Task: estimate the harmonic transition-state theory on rev-vdW-DF2 result for the Langmuir–Hinshelwood step cyclo[CH(O)CHCH<sub>2</sub>CH<sub>2</sub>CHCH](a) + O(a) → cyclo[CH(O)CHCH<sub>2</sub>CHCHCH](a) + OH(a) over Ir(211) (remark: this method missed its lab check on barriers).
Answer: log10(k<sub>f</sub>/s⁻¹) at 200 °C, per site at unit coverages -0.5, log10(k<sub>f</sub>/s⁻¹) at 300 °C, per site at unit coverages 1.8, log10(k<sub>f</sub>/s⁻¹) at 400 °C, per site at unit coverages 3.5 and log10 k<sub>b</sub> (s⁻¹ per site, unit coverages) at 300 °C -2.4

Task: estimate the harmonic transition-state theory on optB88-vdW//rev-vdW-DF2 result for the reaction P2* → 2 P* on Mo(321) (remark: the same calculation in rev-vdW-DF2 missed its lab check on barriers; no saddle, as the path falls straight to the products).
Answer: log10 k<sub>fwd</sub> (s⁻¹) at 200 °C 11.3, log10 k<sub>fwd</sub> (s⁻¹) at 300 °C 11.5, log10 k<sub>fwd</sub> (s⁻¹) at 400 °C 11.7 and log10 k<sub>b</sub> (s⁻¹ per site, unit coverages) at 300 °C -1.6

Task: estimate the harmonic transition-state theory on r²SCAN+rVV10//rev-vdW-DF2 result for the reaction AlCpCl2* → AlCpCl* + Cl* on Al-terminated RuAl(100) (remark: the same calculation in rev-vdW-DF2 missed its lab check on barriers).
Answer: log10 k<sub>fwd</sub> (s⁻¹) at 200 °C 7.4, log10 k<sub>fwd</sub> (s⁻¹) at 300 °C 8.4, log10 k<sub>fwd</sub> (s⁻¹) at 400 °C 9.0, log10 k<sub>b</sub> (s⁻¹ per site, unit coverages) at 300 °C 12.4 and log10 γ at 300 °C, γ = reaction probability per gas-surface collision 0.0

Q: What does harmonic transition-state theory on optB88-vdW//rev-vdW-DF2 give for the reaction CH2C* → CHC* + H* on Hf/N-terminated HfN(100) (remark: the same calculation in rev-vdW-DF2 missed its lab check on barriers; the program warned about an electronic state)?
A: The log10 k<sub>fwd</sub> (s⁻¹) at 200 °C is 11.0, the log10 k<sub>fwd</sub> (s⁻¹) at 300 °C is 11.5, the log10 k<sub>fwd</sub> (s⁻¹) at 400 °C is 11.7 and the log10 k<sub>b</sub> (s⁻¹ per site, unit coverages) at 300 °C is 6.5.

Q: What does harmonic transition-state theory on rev-vdW-DF2 give for the reaction Cu(Me-amd)* → Cu(CH3NC(CH3)NCH2)* + H* on Cu(111) (Me-amd: N,N'-dimethylacetamidinate) (remark: this method missed its lab check on barriers)?
A: The log10 k<sub>fwd</sub> (s⁻¹) at 200 °C is 4.5, the log10 k<sub>fwd</sub> (s⁻¹) at 300 °C is 6.0, the log10 k<sub>fwd</sub> (s⁻¹) at 400 °C is 7.2, the log10 k<sub>b</sub> (s⁻¹ per site, unit coverages) at 300 °C is 9.6 and the log10 γ at 300 °C, γ = reaction probability per gas-surface collision is 0.0.

Q: What does harmonic transition-state theory on optB88-vdW//rev-vdW-DF2 give for CH<sub>3</sub>CHCH<sub>2</sub>* → CH<sub>3</sub>CHCH* + H* on Ru(0001) (remark: the same calculation in rev-vdW-DF2 missed its lab check on barriers)?
A: The log10 k<sub>fwd</sub> (s⁻¹) at 200 °C is 11.1, the log10 k<sub>fwd</sub> (s⁻¹) at 300 °C is 11.5, the log10 k<sub>fwd</sub> (s⁻¹) at 400 °C is 11.7, the log10 k<sub>b</sub> (s⁻¹ per site, unit coverages) at 300 °C is 7.7 and the log10 γ at 300 °C, γ = reaction probability per gas-surface collision is 0.0.

Task: estimate the harmonic transition-state theory on RPBE//rev-vdW-DF2 result for the dissociation step *CHCHO → *HCO + *CH on the (110) facet of W.
Answer: log10 k<sub>fwd</sub> (s⁻¹) at 200 °C 6.7, log10 k<sub>fwd</sub> (s⁻¹) at 300 °C 7.8, log10 k<sub>fwd</sub> (s⁻¹) at 400 °C 8.6 and log10 k<sub>b</sub> (s⁻¹ per site, unit coverages) at 300 °C -0.7

Task: estimate the harmonic transition-state theory on rev-vdW-DF2 result for the reaction CCHCHCHCHCO* → CHCHCHCHC* + CO* on Rh(111) (remark: this method missed its lab check on barriers).
Answer: log10 k<sub>fwd</sub> (s⁻¹) at 200 °C 6.0, log10 k<sub>fwd</sub> (s⁻¹) at 300 °C 7.4, log10 k<sub>fwd</sub> (s⁻¹) at 400 °C 8.4 and log10 k<sub>b</sub> (s⁻¹ per site, unit coverages) at 300 °C -0.2